1. beta-Si3N4, (Si(N)–Ge(Si)) defect complex: hybrid DFT (HSE06) (remark: Ge_Si–Si_N can rearrange into a lower defect) metastable (1−/2−) thermodynamic transition level above the valence band edge 5.77 eV, metastable (1−/2−) thermodynamic transition level below the conduction band edge 0.01 eV
2. CaZnGe (P6_3/mmc, No. 194), Te in dilute solid solution: DFT (r2SCAN) (remark: it replaces Ge) volume change of the host lattice 11.7 Å³ per solute atom
3. AuAlTe2 (Ibam, No. 72), Si(Al) center: r2SCAN+rVV10 with HSE06 band edges spectral width of the emission at T = 300 K (h⁺ capture, initial q = 0) 0.27 eV
4. chalcopyrite LiAlTe2, N(Te) center: r2SCAN+rVV10 with HSE06 band edges (remark: further charges may be stable) (0/1−) thermodynamic transition level above the valence band edge 0.58 eV, (0/1−) thermodynamic transition level below the conduction band edge 2.50 eV
5. C8H12Br2O4 (P2_1/c, No. 14), V(O) center, 4e site (0.12, 0.07, 0.11), in equilibrium with the decomposition products of the host: r2SCAN+rVV10 with HSE06 band edges (remark: Its formation energy is below zero at every Fermi level, so either the crystal takes up this defect in bulk, or a competing phase that would limit it isn't listed) defect formation energy at mid-gap -0.51 eV
6. RuPSe (P21/c), Se vacancy, in the growth that favours it most: r2SCAN with HSE06 band edges formation energy E_f of the defect with charge -2 for a Fermi level at the top of the valence band 4.47 eV
7. Ni5O4(AsO4)2 (C2/m, No. 12), (110) facet, terminated by a half-occupied layer of Ni, with O beneath: DFT (r2SCAN) displacement of surface nickel atoms away from the middle of the slab -1.04 angstrom
8. Sr6Rh5O15 (R32, No. 155), (10-11) facet, O-terminated, with SrRh beneath, from the bulk band edges: DFT (r2SCAN) electron affinity 3.41 eV
9. Pt (Fm-3m), Ti migration by the vacancy mechanism, fcc, on Pt's site, paired with a vacancy of Pt: DFT (r2SCAN) (remark: The lowest form has the vacancy as far from the guest as the definition allows, so they may repel, and be kept together only by the definition) migration barrier in all three dimensions 1.63 eV, energy of the highest saddle point for an impurity jump 1.63 eV, diffusivity activation energy E_A 2.19 eV, vacancy formation energy 0.58 eV, impurity-vacancy binding energy (positive for attraction) 0.02 eV
10. 4H-SiC (P63mc), As on Si's site next to vanadium (V, which isn't a vacancy) on Si's site: hybrid DFT (HSE06) (remark: shallow levels aren't counted) max. stable charge state 2 e, lowest stable charge state 0 e
11. NbVO4 (C2/m), (010) surface, ending in NbVO4 over NbVO4: r2SCAN+U local magnetic moment of the topmost V atoms 1.44 Bohr magnetons
12. LiCaYBr6 (P-31c, No. 163), O(Br) center: hybrid DFT (HSE06) (1+/1−) thermodynamic transition level above the valence band edge 0.94 eV, (1+/1−) thermodynamic transition level below the conduction band edge 4.28 eV
13. LuNiSn4 (Cmmm), (130) surface, ending in half a plane of Sn over Sn and Sn: DFT (r2SCAN) work function Φ 4.39 eV
14. CaLuAlO4 (Pnma, No. 62), random solid solution: hybrid DFT (HSE06) calculated E_gap with SO coupling 5.48 eV, calculated bowing parameter b of the energy gap 1.52 eV, E_g bowing b including spin-orbit effects 1.86 eV
15. Tl6SCl4 (P4/mnc, No. 128), (100) facet, terminated by a half-occupied layer of Tl2S, with Tl beneath, from the bulk band edges: hybrid DFT (HSE06) electron affinity 2.83 eV
16. LuTa3O9 (P2_1/m, No. 11), (001) facet, terminated by 2 O, with Lu beneath, from the bulk band edges: hybrid DFT (HSE06) electron affinity 3.25 eV